First-principles data

CdAs2O6 (cadmium metaarsenate) (space group P-31m) was studied in r2SCAN + spin-orbit coupling, where its spin-splitting energy ΔE (VB) equals 0.00 meV, its valence-band spin-splitting strength αv equals 0.00 eV Å, its CB spin splitting equals 0.00 meV and its conduction band spin splitting parameter αc equals 0.00 eV Å. Within r²SCAN, YSc2Zr2 (space group P4/mbm) is found to have a magnetic moment of 0.00 μ_B/atom. Within r²SCAN, Sc2Au2Al (space group P4/mbm) is found to have a nearest-neighbour Sc–Au distance of 2.73 Å and a nearest-neighbour Au–Al distance of 2.88 Å. ordered K0.5Na0.5InBr2 (space group P2/m) was studied in r2SCAN+rVV10, where its E_above_hull equals 60 meV per atom, its cohesive energy per atom equals 2.91 eV per atom and its density equals 3.85 g cm⁻³. Within r²SCAN, NiIrSi (space group Pnma) is found to have a real relative permittivity (n² − k²) at 633 nm of -1.4 and an imaginary part of the dielectric function at 633 nm of 25. stannite-type Cu2ZnGeTe4 was studied in r2SCAN+rVV10, where its PDOS(EF) of copper 3d orbitals per eV per atom of Cu equals 0.033, its PDOS(EF) of zinc 3d orbitals per eV per atom of Zn equals 0.001, its PDOS(EF) of germanium 4s orbitals per eV per atom of Ge equals 0.013, its PDOS(EF) of germanium 4p orbitals per eV per atom of Ge equals 0.002, its PDOS(EF) of tellurium 5s orbitals per eV per atom of Te equals 0.001 and its PDOS(EF) of tellurium 5p orbitals per eV per atom of Te equals 0.046. Within r²SCAN, Sc8P3Se4S (space group R-3m) is found to have a number of 3d electrons per scandium atom in filled states of 1.9, a normalized first moment of the occupied Sc 3d projected density of states about EF of -3.34 eV, a number of 3p electrons per phosphorus atom in filled states of 4.1, a normalized first moment of the occupied P 3p projected density of states about EF of -3.69 eV, a number of 4p electrons per selenium atom in filled states of 4.8 and a normalized first moment of the occupied Se 4p projected density of states about EF of -4.70 eV. Mn (space group I4/mmm) was studied in r²SCAN, where its bare plasma frequency ωpl equals 5.90 eV, its √⟨v_F²⟩ equals 5.32 ×10⁵ m/s, its ρ0 × λ equals 7.71 ×10⁻¹⁶ Ω m², its smallest intraband plasma frequency equals 5.86 eV, its maximum Drude plasma frequency equals 5.93 eV and its product of resistivity and electron mean free path along the most favourable axis equals 7.69 ×10⁻¹⁶ Ω m². CaNiRuAs2 (space group I-4m2) was studied in r²SCAN, where its E_f equals -0.66 eV per atom. Within r²SCAN, Ba4Pd4Ga (space group P4_2/n) is found to have a number of 4p electrons per gallium atom in filled states of 2.5 and a normalized first moment of the occupied Ga 4p projected density of states about EF of -2.36 eV. HfAuZn2 (space group Cmcm) was studied in r²SCAN, where its CIELAB lightness L* equals 79, its CIELAB a* equals -2, its color parameter b* equals 1 and its CIELAB chroma equals 2. Within r2SCAN+rVV10, K3CeAc2Se6 (space group C2/m) is found to have an effective mass of electrons along the crystallographic a axis of 16 m_e and a b-axis electron effective mass of 16 m_e.